DFT results

pristine Co(0001), full inhibitor layer of bis(dimethylamino)dimethylsilane (bound by SiMe2(NMe2)2 → SiC6H17N2* + ½ H2), 1.47 nm² cell, 0.7 molecules per nm²
functional: r2SCAN+rVV10
remark: another form might fill its gaps
mean Si-Co bond length to the surface: 2.83 Å
mean C-Co bond length to the surface: 2.04 Å
mean N-Co bond length to the surface: 2.19 Å
mean Bader charge of the largest adsorbed fragment of a molecule: -0.36 e
Δμ per cell vs. the uninhibited surface (positive for positive end outward): 1.13 e Å